Compound & Symmetry & Functional & Magnetic moment per atom [μB/atom] \\
\hline
ferroelectric orthorhombic HfO$_{2}$ & - & r2SCAN meta-GGA & 0.00 \\
Sc$_{3}$NbCN$_{3}$ & I-43m, cubic & r2SCAN meta-GGA & 0.00 \\
LiZn$_{6}$Al$_{17}$Te$_{32}$ & P-4, tetragonal & HSE06 hybrid DFT & 0.00 \\
TaAsO$_{5}$ & Ama2, orthorhombic & r2SCAN meta-GGA & 0.00 \\
Pt$_{3}$CuAg$_{2}$ & P-31m, trigonal & r2SCAN meta-GGA & 0.00 \\
MgZn$_{2}$Te$_{3}$O$_{12}$ & P4/m, tetragonal & DFT (PBEsol) & 0.00 \\
Zr3Fe3SiP2 & P-62m & r2SCAN meta-GGA & 0.00 \\
BiSc4Se3 & P4/nmm & rev-vdW-DF2 & 0.00 \\